- hexagonal uranium rhenium boride (UReB3) (#194): r2SCAN meta-GGA mean U Bader volume 16.2 Å3, mean Re Bader volume 14.4 Å3, mean B Bader volume 8.7 Å3
- triclinic C16H12Cd3N2O16 (#2): r²SCAN+rVV10 mean N Bader volume 11.8 Å3, mean H Bader volume 3.0 Å3, mean Cd Bader volume 14.5 Å3, mean C Bader volume 7.2 Å3, mean O Bader volume 16.5 Å3
- orthorhombic titanium tantalum nitride (TiTaN) (#62): r2SCAN meta-GGA mean Ti Bader volume 9.4 Å3, mean Ta Bader volume 18.1 Å3, mean N Bader volume 10.8 Å3
- Cr(Se2O5)(HSeO3) (Pnma): r²SCAN+U mean Cr Bader volume 7.6 Å3, mean H Bader volume 2.7 Å3, mean Se Bader volume 16.8 Å3, mean O Bader volume 15.7 Å3
- tetragonal Sr-Co-Ga compound SrCo2Ga2 (#139): r2SCAN meta-GGA mean Sr Bader volume 18.5 Å3, mean Co Bader volume 16.5 Å3, mean Ga Bader volume 20.2 Å3
- CsTlGeBr4 (I4mm): r²SCAN+rVV10 mean Cs Bader volume 39.1 Å3, mean Tl Bader volume 35.3 Å3, mean Ge Bader volume 16.8 Å3, mean Br Bader volume 38.6 Å3
- tetragonal Y-Cu-Ga-Sn compound Y2Cu4Ga3Sn (#115): r2SCAN meta-GGA mean Y Bader volume 16.3 Å3, mean Cu Bader volume 16.7 Å3, mean Ga Bader volume 18.1 Å3, mean Sn Bader volume 22.6 Å3
- orthorhombic strontium palladium germanide (SrPd5Ge3) (#63): r2SCAN meta-GGA mean Sr Bader volume 20.0 Å3, mean Pd Bader volume 18.9 Å3, mean Ge Bader volume 16.9 Å3
- As2Se2S (R3m): r²SCAN+rVV10 mean As Bader volume 16.8 Å3, mean Se Bader volume 25.6 Å3, mean S Bader volume 25.9 Å3
- monoclinic bismuth zinc vanadium oxide (BiZnVO5) (#14): r2SCAN meta-GGA mean Bi Bader volume 20.2 Å3, mean Zn Bader volume 9.0 Å3, mean V Bader volume 7.6 Å3, mean O Bader volume 15.0 Å3
- rhombohedral ordered GeTe0.5Se0.5 (#166): r2SCAN meta-GGA mean Ge Bader volume 19.2 Å3, mean Te Bader volume 32.2 Å3, mean Se Bader volume 26.9 Å3
- orthorhombic tungsten nickel boride (WNiB2) (#62): r2SCAN meta-GGA mean W Bader volume 12.2 Å3, mean Ni Bader volume 9.5 Å3, mean B Bader volume 7.3 Å3
- tetragonal Co-Mo-Al compound Co2MoAl (#123): r2SCAN meta-GGA mean Co Bader volume 15.0 Å3, mean Mo Bader volume 14.0 Å3, mean Al Bader volume 5.5 Å3
- orthorhombic osmium chloride (OsCl4) (#65): r²SCAN+rVV10 mean Os Bader volume 14.0 Å3, mean Cl Bader volume 25.6 Å3
- monoclinic copper rhodium sulfide (CuRhS2) (#11): r2SCAN meta-GGA mean Cu Bader volume 18.8 Å3, mean Rh Bader volume 14.0 Å3, mean S Bader volume 19.7 Å3
- LaAuTe2 (Pbcm): r²SCAN+rVV10 mean La Bader volume 22.8 Å3, mean Au Bader volume 25.9 Å3, mean Te Bader volume 34.0 Å3